First-principles data

| Formula | Case | Functional | Remark | Zero-point correction to the barrier to pass through the sheet from where it lands (from above) [eV] |
|---|---|---|---|---|
| one F atom on free-standing monolayer h-BN with a Stone–Wales defect | the two faces of the relaxed defect are inequivalent, one labelled upper | r2SCAN+rVV10 | bonds of the sheet break open; the atom heals the defect | 0.01 |